DFT results

When a sheet of GeBi2Se2Te2 is calculated with rev-vdW-DF2, the theoretical energy gap is 0.45 eV.